Simulation summary

| Compound | Case | Theory | Remark | Result |
|---|---|---|---|---|
| m-phase HfO₂(001) on an amorphous SiO₂ layer | Hf atom (bonded to 7 O at 2.05 to 2.27 Å; 2.6 Å from the defect's centre; 1.0 Å into the monoclinic HfO2 from the interface) at an O vacancy with added 2 H (charge +4; 0.9 Å into the amorphous SiO2 from the interface) in a stack | r²SCAN ΔSCF on HSE06 geometries | atoms' shifts narrowly missed their lab check; one small model of the interface; includes a wider rearrangement of the stack; atoms move off their sites; the passivant doesn't stay bonded at the defect; the defect has rebonded away from its first site; the frozen core made Hf's shifts 21% too large in test molecules | Hf 4f core-level shift relative to the same atom in the defect-free structure 0.97 eV |
| amorphous HfO₂ with an amorphous La₂O₃ overlayer | Hf atom (bonded to 5 O at 1.93 to 2.08 Å; 3.4 Å into the amorphous HfO2 from the interface) in a stack | HSE06 ΔSCF | atoms' shifts narrowly missed their lab check; one small model of the interface; the frozen core made Hf's shifts 21% too large in test molecules | Hf 4f CLS vs. mean BE inside a-HfO₂ -0.35 eV |
| amorphous Al₂O₃ with an amorphous HfO₂ overlayer | Hf atom (bonded to 6 O at 1.98 to 2.65 Å and 1 Al at 2.90 Å; 1.8 Å from the defect's centre; 0.3 Å into the amorphous HfO2 from the interface) at an O vacancy (charge 0; 0.5 Å into the amorphous Al2O3 from the interface) in a stack | HSE06 ΔSCF | atoms' shifts narrowly missed their lab check; one small model of the interface; the frozen core made Hf's shifts 21% too large in test molecules | Hf 4f core-level shift relative to the same atom in the defect-free structure -0.63 eV |
| monoclinic HfO₂ | hafnium vacancy, charge -4, atom: Hf with 7 O at 1.93 to 2.41 Å, 3.1 Å from the defect | r²SCAN ΔSCF | such values missed their lab check, which had only other elements; the frozen core may make Hf's shifts 10 to 20% too large | ΔBE(Hf 4f) vs. defect-free bulk -1.20 eV; Hf 4f initial-state CLS vs. defect-free bulk -1.20 eV; core-hole screening component of the hafnium 4f XPS chemical shift vs. the defect-free crystal 0.00 eV |